Computed values

Task: estimate the r²SCAN result for C40 vanadium disilicide (P6422).
Answer: crystal density 4.747 g/cm^3, mean distance to the closest neighbouring atom 2.472 Å, unit cell dimension a 4.532 Å, lattice constant c 6.321 Å and mean V-site bond distance (CN = 10) 2.565 Å
Experiment gives it a density of 4.63 g/cm³ (C40) and a = 4.573 Å (hexagonal).

Task: estimate the HSE06 result for magnesium gallium oxide (MgGa2O4) (Cmcm).
Answer: crystal density 5.774 g/cm^3, mean distance to the closest neighbouring atom 1.967 Å, unit cell dimension a 2.872 Å, unit cell dimension b 9.515 Å, lattice constant c 9.586 Å and mean Ga-site bond distance (CN = 6) 1.996 Å
Experimentally, MgGa2O4 (spinel, Fd-3m) has a density of 5.317 g/cm³ (single crystal, X-ray density).

Task: estimate the HSE06 result for KRbTeSe (P3m1).
Answer: crystal density 3.319 g/cm^3, mean distance to the closest neighbouring atom 3.074 Å, unit cell dimension a 5.591 Å, lattice constant c 6.119 Å and mean K-site bond distance (CN = 12) 4.062 Å

Q: What does PBEsol give for BiSb5O8S (P1)?
A: The crystal density is 6.253 g/cm^3, the mean distance to the closest neighbouring atom is 2.084 Å, the unit cell dimension a is 6.682 Å, the unit cell dimension b is 6.738 Å, the lattice constant c is 7.660 Å and the mean interatomic distance between bismuth and its 5 nearest neighbouring atoms is 2.382 Å.

Q: What does r²SCAN give for Cu2B2STe2Se (C2)?
A: The crystal density is 5.807 g/cm^3, the mean distance to the closest neighbouring atom is 2.143 Å, the unit cell dimension a is 11.21 Å, the unit cell dimension b is 5.599 Å, the lattice constant c is 5.279 Å and the β (conventional cell) is 117.3 degrees.

Q: What does r²SCAN give for Ti2Ta3CN4 (P-6m2)?
A: The crystal density is 11.09 g/cm^3, the mean distance to the closest neighbouring atom is 2.186 Å, the unit cell dimension a is 2.946 Å, the lattice constant c is 14.07 Å and the mean Ti-site bond distance (CN = 6) is 2.200 Å.

Q: What does PBEsol give for RbCsP2F8 (C2)?
A: The crystal density is 3.030 g/cm^3, the mean distance to the closest neighbouring atom is 1.912 Å, the unit cell dimension a is 11.61 Å, the β (conventional cell) is 105.2 degrees and the mean P-site bond distance (CN = 4) is 1.709 Å.

Task: estimate the r²SCAN result for YLiS2 (P3m1).
Answer: crystal density 2.984 g/cm^3, mean distance to the closest neighbouring atom 2.499 Å, unit cell dimension a 3.956 Å, lattice constant c 6.570 Å and first-shell ⟨d⟩ at the S site 2.652 Å